Calculated properties

ordered Bi2S0.5Se2.5 (C2/m) was studied in PET-OMat-S (machine-learned potential), where its formation energy per atom equals -0.30 eV per atom.
Within r2SCAN, Sr3Sc2O5Te (P4/mmm) is found to have a formation energy per atom of -3.25 eV per atom.
W2RuCu (P4/mmm) was studied in PET-OMat-S (machine-learned potential), where its formation energy per atom equals 0.20 eV per atom.
CrRuFeAl (F-43m) was studied in PBEsol, where its formation energy per atom equals -0.22 eV per atom.
Within LAK, Au6InGe (I4/mmm) (remark: doubtful: it includes the strain energy of another functional's geometry) is found to have a formation energy per atom of 0.07 eV per atom.
Within LAK, In3AlNSb3 (P3m1) (remark: doubtful: it includes the strain energy of another functional's geometry) is found to have a formation energy per atom of 0.03 eV per atom.
CrTi2ZrN4 (R3m) was studied in r2SCAN (remark: doubtful: it includes the strain energy of another functional's geometry), where its formation energy per atom equals -1.63 eV per atom.
Within LDA, MoMnGaC (P-3m1) (remark: doubtful: it includes the strain energy of another functional's geometry) is found to have a formation energy per atom of -0.15 eV per atom.